Cs2RbInI4 in P2/m, neutral In vacancy, 32-atom cell, from the pure elements by r2SCAN → formation enthalpy 1.32 eV
ordered Mg0.5Zn0.5Se (110) surface in No. 122, 8.2 Å thick by PBEsol → electron affinity 3.69 eV
Hf2TiO6 (001) surface in No. 136, 9.4 Å thick by HSE06 → ionization energy 6.11 eV
cotunnite-type SnCl2, substitutional bismuth impurity at the tin site (BiSn), dopant: Bi, 12.5% by HSE06@PBE → calculated widest gap in the density of states around E_F 1.672 eV, calculated occupied-unoccupied gap 1.399 eV, total spin magnetic moment of the cell 1 μ_B, maximum site-projected spin moment 0.298 μ_B; vs experimental value: undoped SnCl2 (Pnma): band gap 3.9 eV